crystal	space group	system	functional	remark	result
monoclinic InPt2Si2	C2/m	-	LDA	-	electronic DOS in a window of about ±0.2 eV centered on the Fermi energy 0.247 states/eV per atom
tetragonal Fr2MnI2Cl4	I4/mmm	-1% equibiaxial strain in (001)	r²SCAN	-	largest on-site spin moment 3.215 μB; strain energy Es 0.162 meV per atom; mean in-plane stress (negative in compression) -0.124 GPa
Cu2SiCl6	R3	-	rVV10	-	bulk elastic modulus 26 GPa
B3PAsSb	Cm	-	GGA-PBEsol	doubtful	mean high-frequency relative permittivity 10.57; n∞ (orientational average) 3.251
Ca2PF	Pmmn	-	GGA-PBEsol	-	formation enthalpy -2.19 eV per atom
orthorhombic GeClBr	Pnma	at the lattice parameters of GeClI	r2SCAN+rVV10	-	mean NN distance 2.436 Å; mean distance between the bromine site and the 2 closest atoms 2.683 Å
monoclinic chromium diarsenide (CrAs2)	C2/m	-	HSE	-	electronic DOS in a window of about ±0.2 eV centered on the Fermi energy 0.124 states/eV per atom
monoclinic ZrNbAl6	C2/m	-	r²SCAN	-	mean atomic volume 16.6 Å³/atom
hexagonal Sc2Ge	P6_3/mmc	-	HSE12+SOC	-	calculated bandgap 0.00 eV
Rh3Ir	Pm-3m	+3% uniaxial strain along [001], other dimensions held	LDA+SOC	-	electronic DOS in a window of about ±0.2 eV centered on the Fermi energy 1.327 states/eV per atom; mean Fermi speed 4.585 10⁵ m/s
YTlSe2	R-3m	-	HSE	-	calculated minimum direct energy gap 2.600 eV
CsTlLi2Sn2S4	Cm	-	HSE	doubtful: it relaxed to a cell whose proportions differ from the given one's by over 8%	effective mass of electrons 0.42 mₑ